Calculated properties

## adsorbate-free Ge(100) with buckled Ge-Ge dimers in a p(2×2) arrangement, C atom (bonded to H, 2 C and Pt) of intact adsorbed Pt(MeCp)Me3, areal coverage of 0.78 per square nanometer
HSE06 ΔSCF on r2SCAN+rVV10 geometries results
remark: its lab check passed, but had no case like this; partly dissociated, with a bond stretched by over 18%; at best metastable, as a reacted form is lower; less sure, as electrons probably drifted into a level that the hole pulls down
C 1s BE (vs. E_vac of the adsorbate-free surface, one-point calibration to experiment): 289.20 eV

## low quartz (O2Si), complex formed by a vacancy on the O sublattice and a substitutional C impurity at the Si site (V(O)–C(Si)), spin-polarized, total moment 0 μB at charge state +2 and 1 μB at charge state +1, not the lowest-energy structure but a metastable one at charge state +1
HISS results
remark: one charge is never the lowest (negative U); an unsure charge correction; such barriers missed their lab check, and real ones can be far lower
classical barrier for hole capture at charge state +1 (configuration-coordinate diagram): 0.62 eV
activation barrier for capture of a hole at charge +1, Marcus model: 0.71 eV

## monoclinic O2Zr, complex formed by a substitutional N impurity at the O site and a substitutional Cl impurity at the O site (N(O)–Cl(O)), charge +3, spin 1/2, on the O site with 3 Zr at a mean 2.09 Å and the O site with 3 Zr at a mean 2.09 Å, about C1 symmetry, nucleus: O with 3 Zr at 2.09 to 2.19 Å, 2.68 Å from the atom with the most spin
r2SCAN on HSE06 geometries results
remark: in a test radical the isotropic part was over 25% off the all-electron value
¹⁷O Fermi contact term: -4.13 MHz
¹⁷O anisotropic HFCC A_aniso (A∥ = A_iso + 2A_aniso): -4.02 MHz

## CH3OH* dissociation to CH3O* + H* on O/Mo(110) with 8.0 O atoms/nm², surface cell area 1.12 nm²
harmonic transition-state theory on RPBE//rev-vdW-DF2 results
lg(k_fwd/s⁻¹) at 200 °C: 6.8
lg(k_fwd/s⁻¹) at 300 °C: 8.0
lg(k_fwd/s⁻¹) at 400 °C: 8.8
lg(k_rev/s⁻¹) at 300 °C, site-normalised, unit coverages: -0.9

## NbSi2 (space group P6222), Zn migration by the interstitial mechanism
PBEsol on r2SCAN geometries results
remark: not checked against measurements
activation energy for migration in the [100] direction: 0.76 eV
migration barrier in all three dimensions: 1.17 eV
formation energy of the highest transition state for Zn migration, referenced to bulk Zn: 4.10 eV

## rearranged form of fluorinated β-Ga2O3(010), with terminal F and bridging F, recoil ejection of GaF from the surface, GaF with its bridging ligands kicked collectively along the outward normal, 2 Ga–O + 3 Ga–F + 1 F–Ga bonds to the surface, Ga depth 1.57 Å below the top atom, cell area 1.37 nm², 0 K
DFT-r2SCAN results
remark: not checked against measurements
ΔE for removal of neutral GaF to infinity (all atoms frozen): 10.71 eV

## amorphous As2Se3, reaction As-Se + HF → As-F + H-Se of one molecule with one As-Se bond, at one 2.41 Å bond picked as typical, with the attacked As bonded to 3 Se, and the leaving Se to 2 As at an angle of 94° to the bond
r2SCAN+rVV10 results
remark: a learned potential made the glass
zero-point energy correction to the pre-reaction complex energy (relative to the free gas and the empty glass): 0.04 eV
ΔZPE of reaction (vs. free molecule + bare glass): -0.02 eV

## C-type O3Y2, complex formed by a substitutional N impurity at the O site and a substitutional N impurity at the O site (N(O)–N(O)), lowest formation energy configuration for each q
DFT-HSE06 results
remark: depends on the cell's size; not checked against measurements
formation energy change ΔE_form at the VBM for defect charge +4 and a -1.5% hydrostatic change in cell volume: 212 meV
formation energy change ΔE_form at the VBM for defect charge +4 and a +1.5% hydrostatic change in cell volume: -226 meV
formation energy shift for q = +4 at EF = EV under -2% in-plane biaxial strain on (001), energetically preferred orientation: 279 meV
formation energy shift for q = +4 at EF = EV under +2% in-plane biaxial strain on (001), energetically preferred orientation: -260 meV
formation enthalpy change of the defect in charge state +4 with uniaxial loading along [110] to -1% strain, preferred orientation, Fermi energy at the valence-band edge: 6 meV
formation enthalpy change of the defect in charge state +4 with uniaxial loading along [110] to +1% strain, preferred orientation, Fermi energy at the valence-band edge: -92 meV

## amorphous InGaZnO4 network, reaction In-O + H2S → In-SH + H-O of one molecule with one In-O bond, at one 2.07 Å bond picked for a low transition state and for a low product, with the attacked In bonded to 5 O, and the leaving O to 1 Zn, 2 Ga and 1 In at angles of 93°, 117° and 129° to the bond
PBE0-D3(BJ) on r2SCAN+rVV10 geometries results
remark: a learned potential made the glass
calculated gamma-point energy gap of the simulation cell before exposure to the molecule: 3.34 eV

## BHCl adsorbed on the Rh (100) facet
r2SCAN+rVV10//rev-vdW-DF2 results
remark: the same calculation in rev-vdW-DF2 missed its lab check; some starts fell apart, so it may be short-lived
formation energy referenced to gas-phase BH3, HCl and H2: -3.01 eV

## OH-terminated anatase TiO2(001) (4.7 terminal OH nm⁻²), N atom (in C5H9N2, which has no bond to the surface; bonded to 3 C; one of 2 alike) of reacted 1,3-dimethylimidazol-2-ylidene (turned into C5H9N2 (with H from the slab, with no bond to the surface)), areal coverage of 0.78 per square nanometer
PBEsol ΔSCF on r2SCAN+rVV10 geometries results
remark: not checked against measurements; the real surface's full reconstruction is left out; other products may be lower
N 1s BE shift referenced to N bonded to 3 C in the free 1,3-dimethylimidazol-2-ylidene molecule: 1.90 eV

## O vacancy near the interface of HfO2/SiO2 on Si(001), 0.1 Å into amorphous SiO2 from interface 1, the upper Si(001) face against SiO2
TASK results
remark: one site in one model; one charge is only metastable; the same calculation in HSE06 missed its lab check
thermodynamic charge-state transition energy (0/-1) from the top of the silicon valence band: 3.34 eV
thermodynamic charge-state transition energy (0/-2) from the top of the silicon valence band: 2.38 eV
thermodynamic charge-state transition energy (-1/-2) from the top of the silicon valence band: 1.41 eV